Computed values

Calculations on CrTaAs₂ (P3̄m1) with SevenNet-0 (machine-learned potential) (remark: doubtful: it relaxed to a cell whose proportions differ from the given one's by over 8%) yield a B0 of 100 GPa.
Calculations on Mo₂IrNi (I4/mmm) with DFT (PBEsol) yield a B0 of 299 GPa.